crystal, method, remark, reaction energy (each species adsorbed separately) [eV]
surface decomposition of CH3C* to CH2C* + H* on the Al termination of NiAl(100), r2SCAN+rVV10//rev-vdW-DF2, not checked against measurements, -0.07